Computed values

Formula; Space group; Theory; Total magnetic moment per atom [μ_B/atom]
Sr2TiReO6; P4/nbm; r2SCAN meta-GGA; 0.00